Calculated properties

ScHfCuAl3 in R3m | r²SCAN | ρ_calc: 6.09 g/cm3 | E_hull (compound itself excluded from the hull): 23 meV/atom | E_coh: 4.66 eV/atom | Fermi-level density of states: 0.63 per eV per atom
K6Nb5V5O28 in Cm | r²SCAN | bulk modulus K: 44 GPa
rhombohedral perovskite AlO₃Pr | r²SCAN | modulus of rigidity (G): 124 GPa | modulus of elasticity: 310 GPa
CuS₃Sb in R3̄, no. 148 | HSE | theoretical min. direct gap: 0.93 eV